Simulation summary

When C5H12ClNO in P21/c is calculated with r²SCAN+rVV10, the shortest H–O distance is 0.98 Å, the shortest H–N distance is 1.02 Å, the shortest C–H distance is 1.09 Å and the shortest C–Cl distance is 1.83 Å.
When tetragonal Ta8Au intermetallic in I4/mmm, No. 139 is calculated with r²SCAN, the shortest Ta–Ta distance is 2.82 Å and the shortest Ta–Au distance is 2.88 Å.
When cubic Co2Pd intermetallic in Fd-3m, No. 227 is calculated with r²SCAN, the shortest Co–Co distance is 2.36 Å and the shortest Co–Pd distance is 2.77 Å.
When Sc3Cu4Si4 in Immm is calculated with r²SCAN, the shortest Cu–Si distance is 2.36 Å and the shortest Sc–Si distance is 2.81 Å.
When tetragonal NiCu3 intermetallic in I4/mmm, No. 139 is calculated with r²SCAN, the shortest Cu–Cu distance is 2.50 Å and the shortest Ni–Cu distance is 2.50 Å.
We ran r²SCAN on orthorhombic CaY5Au6 intermetallic in Cmmm, No. 65 and found that its shortest Y–Au distance is 3.04 Å and its shortest Ca–Au distance is 3.16 Å.
We ran r²SCAN+rVV10 on monoclinic lithium rhenium bromide (LiReBr6) in C2/m, No. 12 and found that its shortest Re–Br distance is 2.45 Å and its shortest Li–Br distance is 2.59 Å.
We ran r²SCAN on triclinic strontium iron nitride (Sr3Fe3N5) in P-1, No. 2 and found that its shortest Fe–N distance is 1.87 Å and its shortest Sr–N distance is 2.49 Å.
We ran r²SCAN on monoclinic lead lutetium fluoride (PbLuF5) in C2/c, No. 15 and found that its shortest Lu–F distance is 2.20 Å and its shortest Pb–F distance is 2.57 Å.
When orthorhombic Ca2GeAs2 in Cmc21, No. 36 is calculated with r²SCAN, the shortest Ge–As distance is 2.47 Å and the shortest Ca–As distance is 2.98 Å.
We ran r²SCAN+U on orthorhombic Sr2YNi2GaO7 in Ima2, No. 46 and found that its shortest Ga–O distance is 1.83 Å, its shortest Ni–O distance is 1.98 Å, its shortest Y–O distance is 2.32 Å and its shortest Sr–O distance is 2.48 Å.
When rhombohedral rubidium promethium zirconium sulfide (Rb3Pm3ZrS8) in R-3m, No. 166 is calculated with r²SCAN+rVV10, the shortest Zr–S distance is 2.61 Å, the shortest Pm–S distance is 2.80 Å and the shortest Rb–S distance is 3.30 Å.
We ran r²SCAN+rVV10 on CsAuAsS3 in C2/m and found that its shortest As–S distance is 2.10 Å, its shortest Au–S distance is 2.29 Å and its shortest Cs–S distance is 3.61 Å.
We ran r²SCAN+rVV10 on trigonal Pu3ICl7 in P3m1, No. 156 and found that its shortest Pu–Cl distance is 2.74 Å and its shortest Pu–I distance is 3.17 Å.
We ran r²SCAN+rVV10 on triclinic CsPO2S in P-1, No. 2 and found that its shortest P–O distance is 1.48 Å, its shortest P–S distance is 1.96 Å and its shortest Cs–O distance is 2.93 Å.
When trigonal La2Pd6In intermetallic in P-3m1, No. 164 is calculated with r²SCAN, the shortest Pd–In distance is 2.65 Å and the shortest La–Pd distance is 2.99 Å.
When orthorhombic Nb3O7F in Cmmm, No. 65 is calculated with r²SCAN, the shortest Nb–O distance is 1.90 Å and the shortest Nb–F distance is 1.96 Å.
We ran r²SCAN+rVV10 on monoclinic gallium titanium telluride (GaTi2Te4) in C2/m, No. 12 and found that its shortest Ti–Te distance is 2.74 Å and its shortest Ga–Te distance is 3.01 Å.
When monoclinic La2Rh2Al3 intermetallic in C2/m, No. 12 is calculated with r²SCAN, the shortest Rh–Al distance is 2.57 Å and the shortest La–Rh distance is 2.90 Å.
We ran r²SCAN on tetragonal calcium cobalt iridium arsenide (CaCoIrAs2) in I-4m2, No. 119 and found that its shortest Co–As distance is 2.41 Å, its shortest Ir–As distance is 2.41 Å and its shortest Ca–As distance is 3.21 Å.
When orthorhombic barium tin bromide (Ba3SnBr2) in Immm, No. 71 is calculated with r²SCAN+rVV10, the shortest Ba–Sn distance is 3.39 Å and the shortest Ba–Br distance is 3.41 Å.
We ran r²SCAN+rVV10 on tetragonal ReOF3 in P42/mnm, No. 136 and found that its shortest Re–F distance is 1.85 Å and its shortest Re–O distance is 1.85 Å.
When monoclinic LiUGeO5 in C2/c, No. 15 is calculated with r²SCAN+U, the shortest Ge–O distance is 1.75 Å, the shortest Li–O distance is 1.96 Å and the shortest U–O distance is 2.11 Å.
We ran r²SCAN on hexagonal gold indium antimonide (Au2InSb) in P-6m2, No. 187 and found that its shortest Au–Au distance is 2.77 Å, its shortest Au–In distance is 2.87 Å and its shortest Au–Sb distance is 2.88 Å.